DFT results

formula	case	method	remark	result
OH⁻-mediated In–As bond scission in the InAs model cluster InCl₂(H₂O)-AsH₂ in water	microsolvated by 3 additional H2O, c(etchant) = 1 mol/L, bond hydrolysis	ωB97M-V/SMD//B3LYP-D4	this method missed its lab check; includes the metal's uptake of water; the metal may hold too few waters	ΔE_elec of the In–As bond-breaking transition state TS2 vs. separated reactants -60.7 kJ/mol
the aqueous cleavage of the Si-Cl bond of Si(SiH3)3-Cl (a cluster model of silicon after a halogen's etch) by H3PO4	3 further explicit waters, etchant at 1 mol/L, associative path	ωB97M-V/SMD//B3LYP-D4	this method missed its lab check; no saddle was found, so a constrained structure stands in for it	ΔE_elec of the Si–Cl bond-breaking transition state TS2 vs. separated reactants -19.4 kJ/mol